First-principles data

Compound  Case  Functional  Electron work function [eV]
RuB2  (100) film, about 10 Å thick, with Co for the outermost Ru  r²SCAN+rVV10  5.08